Computed values

Q: What does HSE03 give for Pb2ZrTiO6 in R3m (biaxially strained by -1% in the (0001) plane)?
A: The theoretical bandgap is 3.8 eV.